First-principles data

- BaCaLa (P4/nmm), (100) surface, 9.8 Å film: DFT-HSE06 work function φ 2.53 eV